[r2SCAN+rVV10] MnGeSi2N5 [P21/m]: cell volume per atom = 11.1 Å3/atom
[DFT (r2SCAN)] SnCoSc [P4/nmm, No. 129]: mass density = 6.40 g/cm^3, cohesive energy Ec = 4.46 eV atom⁻¹, DOS at the Fermi level = 0.515 per eV per atom
[r2SCAN+U] Au2Co2O5 [C2/m, No. 12]: cell volume per atom = 11.8 Å3/atom
[r2SCAN+U] double perovskite IrNiSr2O6 [P21/c, No. 14]: mass density = 7.12 g/cm^3, signed distance to the hull of all other phases (positive above) = -39 meV atom⁻¹
[DFT (r2SCAN)] (111)-oriented Pt3Ir3Zr2 surface [Pmmm, No. 47]: surface energy per unit area = 2.62 J/m²
[DFT (r2SCAN)] IrPt2O6 [P-3m1, No. 164] (remark: the magnetic order is undecided): magnetization M = 0.04 μ_B/atom
[DFT-PBEsol] BiCrTb3Nd3Te [P-6, No. 174] (remark: 4f moments left out): magnetization M = 0.00 μ_B/atom
[r2SCAN+rVV10] MnHoPS [P21/c, No. 14]: cell volume per atom = 19.3 Å3/atom
[r2SCAN+U] MnLiO2 [I41/a, No. 88]: computed smallest direct gap = 1.59 eV
[DFT (r2SCAN)] SrScSiBO6 [P21/c]: mass density = 4.05 g/cm^3, signed distance to the hull of all other phases (positive above) = 55 meV atom⁻¹, cohesive energy Ec = 6.57 eV atom⁻¹
[hybrid DFT (HSE06)] Ga5K12Ge7H41 [Pm, No. 6]: computed smallest direct gap = 3.65 eV
[r2SCAN+rVV10] Sn2SiO6 [P21/c, No. 14]: mass density = 5.86 g/cm^3, signed distance to the hull of all other phases (positive above) = 99 meV atom⁻¹, cohesive energy Ec = 5.43 eV atom⁻¹
[DFT (r2SCAN)] MoGa2O6 [P21/c, No. 14]: cell volume per atom = 11.2 Å3/atom
[r2SCAN+U] CrCu2O5 [C2/m, No. 12]: cell volume per atom = 12.5 Å3/atom
[DFT (r2SCAN)] GaFeGe2 [I4/mmm, No. 139]: mass density = 6.74 g/cm^3, signed distance to the hull of all other phases (positive above) = 157 meV atom⁻¹, cohesive energy Ec = 3.72 eV atom⁻¹, DOS at the Fermi level = 0.36 per eV per atom
[r2SCAN+rVV10] YCrNbO7 [P-1]: mass density = 3.87 g/cm^3, signed distance to the hull of all other phases (positive above) = 33 meV atom⁻¹, cohesive energy Ec = 6.26 eV atom⁻¹
[r2SCAN+rVV10] Zn2AuRh3Y2 [P4/mmm, No. 123]: mass density = 9.93 g/cm^3, signed distance to the hull of all other phases (positive above) = 110 meV atom⁻¹, cohesive energy Ec = 4.77 eV atom⁻¹, DOS at the Fermi level = 0.37 per eV per atom
[DFT (r2SCAN)] (021)-oriented Ge surface [P21, No. 4]: surface energy per unit area = 0.87 J/m²; vs expt.: Ge (Fd-3m): surface energy 1.06 J/m² ({111} implied)
[r2SCAN+rVV10] B4CN4 [P3m1, No. 156]: incompressibility = 396 GPa
[r2SCAN+rVV10] (410)-oriented MgBaSb2 surface [Pnma, No. 62]: E_vac − EF = 3.60 eV
[r2SCAN+U] NiFe2O4 [I212121]: highest magnetic moment on any atom = 3.96 μB, volume magnetization μ0M = 0.00 T, energy of the lowest non-ferromagnetic order relative to the ferromagnetic state = -193 meV per magnetic atom; vs expt.: NiFe2O4 (inverse spinel, Fd-3m): ordered moment 4.73 μB (for Fe, octahedral B site, neutron diffraction); NiFe2O4 (spinel, Fd-3m): saturation magnetisation 0.34 T (298 K)
[DFT (r2SCAN)] RhHfO5B [Pc, No. 7]: mass density = 7.93 g/cm^3, signed distance to the hull of all other phases (positive above) = 29 meV atom⁻¹, cohesive energy Ec = 6.52 eV atom⁻¹
[DFT (r2SCAN)] RhLi8S6 [R-3, No. 148]: magnetization M = 0.07 μ_B/atom
[hybrid DFT (HSE06)] ScNi2ErO5 [P2/c, No. 13]: mass density = 6.78 g/cm^3